aminated monoclinic HfO2(001), with 3.8 bridging NH2 and 3.8 bridging OH per nm², C atom (in C7H5CoO2; bonded to O and Co, and to N of the surface) of reacted CoCp(CO)2 (turned into C7H7CoNO2 (with NH2 from the slab, on Hf)), coverage 0.95 per nm² by HSE06 ΔSCF on r²SCAN+rVV10 geometries (remark: its lab check passed, but had no case like this; the surface is metastable, as it has a lower form; other products may be lower; less sure, as electrons probably drifted into a level that the hole pulls down) => core-level C 1s binding energy (from the vacuum level of the adsorbate-free surface, calibrated to one measured line) 291.77 eV